CrYN₂ (space group #62); r2SCAN; V/N: 11.5 Å³/atom
Zn₉Cu₂Ca (space group #141); HSEsol; calculated bandgap energy: 0.00 eV